DFT results

According to RPBE, the La-Rh-In compound La2Rh2In (C2/c, #15) (compare: mixture) has a V0 (RPBE) of 24.61 A^3/atom and a RPBE formation energy of -0.708 eV per atom.
According to r2SCAN+rVV10, the (100) facet of La-Ni-Al compound La2Ni7Al3 (P2/m, #10) (NSP calculation) has a surface formation energy of 1.76 J/m^2.
According to DFT (r2SCAN), the (13-3) facet of gallium aluminum phosphide (GaAl2P3) (Cc, #9) has a surface formation energy of 1.00 J/m^2.
According to DFT (r2SCAN), an isolated Pb solute atom in titanium aluminum carbide (Ti3AlC4) (Pm-3m, #221) has a ΔH_sol(Pb) of 3.73 eV, a dissolution energy of lead at saturation of 3.73 eV and a volume change per Pb solute atom of 19.9 Å^3.